DFT results

We ran DFT-r2SCAN on Li on Zn's site next to Si on Zn's site in wurtzite ZnO [P63mc] (charge +1, Cs symmetry, local vibrational mode: the 2nd highest of 8 found about its light atoms, mainly a stretch of O-Si) (remark: its lab check passed, but had no case like this; further local modes may be missing) and found that its ²⁸Si→³⁰Si isotope shift of the harmonic frequency for the defect's Si atom is -12.1 cm^-1 and its harmonic isotopic shift on replacing ¹⁶O with ¹⁸O at a site 1.66 Å from the defect's Si is -13.6 cm^-1. When a Mg–P defect pair (MgIn–PIn) in InP (indium monophosphide) (charge -1, C1 symmetry, local vibrational mode: the 12th highest of 14 found about its light atoms, in a phonon gap) is calculated with DFT-r2SCAN (remark: its lab check passed, but had no case like this; further local modes may be missing), the change in harmonic vibrational wavenumber when magnesium-26 replaces magnesium-24 in the defect center is -2.2 cm^-1. We ran DFT-r2SCAN on a B–vacancy defect pair (BGa–VGa) in GaN (gallium mononitride) (charge -2, C1 symmetry, local vibrational mode: the 3rd highest of 5 found about its light atoms, in a phonon gap) (remark: its lab check passed, but had no case like this; the defect has a further local mode, which wasn't calculated) and found that its isotopic shift Δν in the harmonic approximation (¹⁰B relative to ¹¹B at the B atom of the defect) is 4.2 cm^-1. When a H–O defect pair (H_i–O_i) in C-type yttrium(III) oxide (charge +1, C1 symmetry, local vibrational mode: the 3rd highest of 4, mainly a stretch of O-O) is calculated with DFT-r2SCAN (remark: its lab check passed, but had no case like this; the structure may be metastable in r2SCAN), the harmonic ¹⁶O → ¹⁸O isotope shift for the defect O atom is -21.4 cm^-1 and the isotopic shift in harmonic frequency on substituting ¹⁸O for ¹⁶O at a site 1.48 Å from the defect's O is -29.1 cm^-1.